[LDA] Mg-Ti-Ru-Ir compound MgTiRuIr (No. 216): ΔHf = -0.54 eV/atom
[GGA-PBEsol] Y₄O (yttrium oxide) (No. 221): volume per atom = 23.2 Å^3/atom
[MACE-MPA-0 (machine-learned potential)] YAgOS (No. 166): lowest zone-centre optic mode frequency (negative when imaginary) = 70.86 1/cm
[r2SCAN+D3(BJ)] Sr₂ScSbO₆ (No. 87): lowest zone-centre optic mode frequency (negative when imaginary) = -44.44 1/cm, mean electronic dielectric constant ε∞ = 3.889, static refractive index n(0) averaged over directions = 1.972, birefringence (ne − no) = 0.021
[PET-OMat-S (machine-learned potential)] zinc germanium nitride (No. 166): single-crystal elastic constant C44 = 24.65 GPa, Hill-averaged Poisson ratio = 0.339, longitudinal acoustic velocity (polycrystalline average) = 6.396 km/s, transverse sound velocity vt of the polycrystalline aggregate = 3.161 km/s, Debye temperature derived from elastic moduli = 492.8 K
[r2SCAN+D3(BJ)] ZrPtSSe3 (P3m1), +0.75% biaxial strain in the (0001) plane: theoretical band gap = 0.31 eV
[GW (G₀W₀@HSE06)] CsZn₂BO₃Cl₂ (No. 155), (0001) in-plane biaxial strain of -1.5%, no out-of-plane cell relaxation: theoretical smallest valence-to-conduction band gap at the same k-point = 7.502 eV
[HSE] Ga₂B₄As₃Sb₃ (No. 156), ε_biax = -1% in the (0001) plane: theoretical smallest valence-to-conduction band gap at the same k-point = 1.012 eV, strain energy per atom = 2.787 meV per atom, average in-plane stress (tensile positive) = -2.426 GPa
[SevenNet-l3i5 (machine-learned potential)] MgCd₂S₂Te (No. 156): ΔHf = -0.76 eV/atom
[MACE-MPA-0+D3(BJ) (machine-learned potential)] Al₂Ga₂SbAs₃ (No. 25), ε_biax = +0.75% in the (001) plane: volume per atom = 24.3 Å^3/atom
[HISS] Sr-Mg compound SrMg₅ (No. 191): single-crystal elastic constant C33 = 68.00 GPa, single-crystal elastic constant C44 = 24.60 GPa, Hill-averaged Poisson ratio = 0.246, longitudinal acoustic velocity (polycrystalline average) = 5.146 km/s, transverse sound velocity vt of the polycrystalline aggregate = 2.988 km/s, Debye temperature derived from elastic moduli = 324.1 K
[SOGGA] hexagonal vanadium disilicide, under +1.5% shear between [112̄0] and [11̄00]: D(E) averaged from about 0.2 eV below to about 0.2 eV above EF = 0.588 states/eV per atom, strain energy per atom = 1.535 meV per atom, shear stress component = 2.635 GPa